First-principles data

formula	space group	case	functional	remark	result
bare m-HfO2(-111) surface	-	etch step CH3Cl(g) → CH3 (on 1 O) + Cl (on 1 Hf) (CH3Cl breaking its C-Cl bond), 1.31 nm² cell	transition-state theory on HSE06-D3(BJ)//r²SCAN+rVV10	not checked against measurements	common logarithm of the reaction frequency per free site in s⁻¹ at 250 °C, gas supplied at 1 Torr -5.2; common logarithm of the reaction frequency per free site in s⁻¹ at 600 °C, gas supplied at 1 Torr -2.3; log10 of the unimolecular rate constant in s⁻¹ at 25 °C, adsorbed state to transition state -11.4; log10 of the unimolecular rate constant in s⁻¹ at 250 °C, adsorbed state to transition state -1.1; log10 of the unimolecular rate constant in s⁻¹ at 600 °C, adsorbed state to transition state 4.4
iridium	Fm-3m, No. 225	in hydrostatic tension	RPBE	not checked against measurements; in r2SCAN an instability sets in before the peak	ideal hydrostatic tensile strength (first maximum of the true stress) 45.5 GPa; average linear strain (engineering) at peak stress 12 %